Calculated properties

triclinic MgMn3Pd6 (P-1); r²SCAN; 3d-projected local density of states at the Fermi level per eV per manganese atom: 0.20; 4d-projected local density of states at the Fermi level per eV per palladium atom: 0.19
trigonal Y2CuIn3 (P3m1); r²SCAN; 4d-projected local density of states at the Fermi level per eV per yttrium atom: 0.27; 3d-projected local density of states at the Fermi level per eV per copper atom: 0.040; 5s-projected local density of states at the Fermi level per eV per indium atom: 0.007; 5p-projected local density of states at the Fermi level per eV per indium atom: 0.077